Calculated properties

At the RPBE ΔSCF on r²SCAN+rVV10 geometries level, a C atom (bonded to 2 H and 2 C; one of 2 alike) of intact adsorbed (benzene)(1,3-cyclohexadiene)ruthenium on clean W(110) (areal coverage of 0.88 per square nanometer) (remark: not checked against measurements; partly dissociated, with a bond stretched by over 18%) shows a core-level C 1s binding-energy shift (relative to C bonded to 2 H and 2 C in gaseous Ru(C6H6)(chd), after adding the adsorbate-free surface's work function) of 0.01 eV.